{"compound": "TlGeSbBr6", "space_group": "P312", "method": "DFT-r2SCAN", "remark": "without LO-TO splitting", "highest phonon wavenumber at q = 0 (without LO–TO splitting) [cm^-1]": 175}
{"compound": "omega-zirconium", "method": "DFT-PBEsol", "remark": "without LO-TO splitting", "highest phonon wavenumber at q = 0 (without LO–TO splitting) [cm^-1]": 148}
{"compound": "In2TeSe", "space_group": "Cm", "system": "+2% uniaxial strain along [010]", "method": "rVV10", "remark": "doubtful: it relaxed to a cell whose proportions differ from the given one's by over 8%; without LO-TO splitting", "highest phonon wavenumber at q = 0 (without LO–TO splitting) [cm^-1]": 185}
{"compound": "MgCd2Zn5S8", "space_group": "P3m1", "method": "PET-OMat-S+D3(BJ) (machine-learned potential)", "remark": "without LO-TO splitting", "highest phonon wavenumber at q = 0 (without LO–TO splitting) [cm^-1]": 394}